Simulation summary

compound & symmetry & system & theory & remark & result \\
\hline
AuInSeTe & R3m & Cd$_{In}$ center, 1 in 7 & PBE & - & lattice parameter a 4.513 angstrom; unit-cell edge length c 21.84 angstrom; average bond length at the dopant site (4 nearest neighbors) 2.831 angstrom; atomic volume change ΔΩ/Ω$_0$ -0.905 % \\
calcium hydride fluoride (CaHF) & F$\bar{4}$3m & (110) slab, 5.7 Å film & PBE & - & theoretical energy gap 3.7 eV \\
(010) AlBNP surface & Cm & 7.7 Å film & PBE & doubtful: it includes the strain energy of another functional's geometry & E$_{surf}$ 0.6 J/m^2 \\
potassium tantalum niobium oxide K$_2$TaNbO$_6$ & P4/mmm & K$_{i}$[0] center, 30-atom cell & PBE & - & maximum host-atom displacement 0.502 angstrom \\